DFT results

WO2, free-standing 2D crystal
functional: PET-OMAD-S (machine-learned potential)
lowest zone-centre optic mode frequency (negative when imaginary): 447.8 cm⁻¹

Nb2CoFeS2 (Pm)
functional: PET-OMat-S (machine-learned potential)
incompressibility: 136 GPa

M'-YTaO4
functional: LDA
remark: doubtful: it includes the strain energy of another functional's geometry
energy relative to the P-4m2 phase: -191.0 meV per atom

ZrTaAlC (P3m1, trigonal)
functional: MACE-MPA-0 (machine-learned potential)
formation energy from the elements: -0.6 eV/atom

Ba2PbSn3O9 (P4/mmm)
functional: mBJ
CBM effective mass: 0.29 m0

ordered In0.8Ga0.2P (R3m, rhombohedral)
functional: MACE-MPA-0 (machine-learned potential)
incompressibility: 68 GPa

ScCu2GaO4 (P-3m1, trigonal), under biaxial strain of +3% in the (0001) plane
functional: HSE06
computed lowest direct band-gap energy E_dir: 3.041 eV

ZrBeSi (P63/mmc, hexagonal)
functional: SCAN
lowest zone-centre optic mode frequency (negative when imaginary): 180.9 cm⁻¹

Zr2P2ClBr, sheet, +1% biaxial strain in its plane
functional: optB88-vdW
remark: doubtful
CBM depth below vacuum: 4.2 eV

LaHF (F-43m, cubic), under an applied pressure of 12 GPa
functional: r2SCAN
average DOS within approximately ±0.2 eV of the Fermi level: 0.369 states/eV per atom
average electron speed at the Fermi level: 4.906 10⁵ m/s

LaMnO3 (Pm-3m), at 9 GPa
functional: PBE
net magnetization: 0.7 μB/atom

ordered Ge0.625Si0.375 (P3m1, trigonal), -0.8% uniaxial strain parallel to [1-100]
functional: Tersoff (force field)
V/N: 22 Å³ per atom

Zn2SSe (R3m), -1.2% uniaxial strain along [0001]
functional: PW91
computed E_gap: 1.4 eV

ordered In0.75Ga0.25Te0.375Se0.625 (Pm, monoclinic), under biaxial strain of -1% in the (001) plane
functional: r2SCAN+D3(BJ)
V/N: 30 Å³ per atom

ordered GaTe0.25Se0.75 (P3m1, trigonal), shear strain of +2.25% between the [1-100] and [0001] directions
functional: LDA
remark: doubtful: the gap is so narrow that the bands may be inverted
hole conductivity effective mass (directional harmonic mean): 0.095 m0

VIr3 (Pm-3m, cubic)
functional: SevenNet-l3i5 (machine-learned potential)
formation energy from the elements: -0.5 eV/atom